Simulation summary

We ran PET-OMat-S (machine-learned potential) on elpasolite InNaCs2Cl6 and found that its volume is 31.1 Å³ per atom.
When LaRhSi3 (I4mm) is calculated with PBEsol, the lattice constant a is 4.248 Å, the lattice constant c is 9.807 Å, the density is 6.119 g/cm³, the mean distance to the nearest neighbour is 2.525 Å and the shortest distance between two atoms is 2.374 Å. Measurements on it find a = 4.269, c = 9.829 Å (BaNiSn3 type, powder x-ray diffraction).
When a film with its surfaces parallel to the (010) planes of TiTaSi2 (thickness ≈ 10 Å, indices referred to the ordered cell, V substituted for the outermost Ta) is calculated with LDA, the work function is 4.45 eV.
When the (100) surface of Fe2GaAs (P21) (9.1 Å film) is calculated with PBE (remark: doubtful), the work function is 4.42 eV.
When TaAsBr (R3m, No. 160) is calculated with PET-OMat-S (machine-learned potential) (remark: doubtful: it includes the strain energy of another functional's geometry), the formation energy is -0.38 eV per atom.
We ran r²SCAN on ordered K0.5Na0.5Ta0.5Nb0.5O3 (Pmmm, No. 47) (remark: doubtful) and found that its hole mass (harmonic mean over directions) is 1.516 m_e.
When Ni6ScC2S2 (Pm, No. 6) is calculated with PBEsol, the density is 5.752 g/cm³, the mean distance to the nearest neighbour is 1.972 Å, the lattice constant a is 6.176 Å, the lattice constant b is 3.523 Å, the lattice constant c is 6.780 Å and the β of the conventional cell is 108.3 °.
We ran PBE on a neutral platinum self-interstitial in Co2PtSi6 (Immm, No. 71) (supercell size: 36 atoms) and found that its density of states within about 0.4 eV of the Fermi level is 0.229 states/eV per atom.